Within DFT-HSE06, La4AgZn2Al (R-3m) is found to have a mean density of states in a window of roughly ±0.2 eV centred on EF of 0.803 states/eV per atom. Within DFT-PBEsol, a (0001) slab of Rh (R3̄m, rhombohedral) (4.4-Å-thick slab) is found to have a mean density of states in a window of roughly ±0.2 eV centred on EF of 1.772 states/eV per atom.